| Formula | Space group | Case | Method | Result |
|---|---|---|---|---|
| α-cristobalite GeO<sub>2</sub> | P4<sub>1</sub>2<sub>1</sub>2 | (001) slab, film 7.2 angstroms in thickness | r²SCAN+D3(BJ) | EA 5.53 eV |
| Ti<sub>6</sub>Ru<sub>7</sub>Al<sub>16</sub> | Fm-3m | neutral aluminum vacancy (V<sub>Al</sub>) (13-fold site), 29-atom supercell | DFT (PBEsol) | DOS within ~0.4 eV of E<sub>F</sub> 0.628 states/eV per atom |
| TiVC2 | P63/mmc | (11-20) surface, 7.4 Å film | DFT (PBEsol) | vacuum work function 3.93 eV |
| SrPdNiAl<sub>5</sub> | Imm2 | (100) slab, film 10.1 angstroms in thickness | optPBE-vdW | vacuum work function 4.10 eV |
| SrMg2As2 | P-3m1 | (11-20) surface, 13.2 Å film | hybrid DFT (HSE06) | EA 2.71 eV |
| Ti4Nb3 | I4/mmm | (110) surface, 6.9 Å film | hybrid DFT (HSE06) | DOS within ~0.2 eV of E<sub>F</sub> 1.187 states/eV per atom |
| Fe2TiO5 | C2/c | V substituting for Ti, 1 in 4 | TM | M<sub>tot</sub> per cell 1 Bohr magnetons; highest spin moment of any atom 3.781 Bohr magnetons |
| Ir | - | substitutional zirconium atom (Zr<sub>Ir</sub>), substituted fraction x = 1/27 | hybrid DFT (HSE06) | DOS within ~0.4 eV of E<sub>F</sub> 0.655 states/eV per atom |